First-principles data

When VMoN2 (Pmm2) is calculated with DFT (PBEsol), the density of states within about 0.2 eV of the Fermi level is 0.471 states/eV per atom and the mean Fermi velocity is 3.914 10⁵ m/s.

We ran DFT (PBEsol) on tetragonal Ni5 Pd3 (I4/mmm, tetragonal) and found that its density of states within about 0.2 eV of the Fermi level is 1.689 states/eV per atom, its spin polarisation near the Fermi level is -79.06 % and its largest spin moment on one atom is 0.814 μB.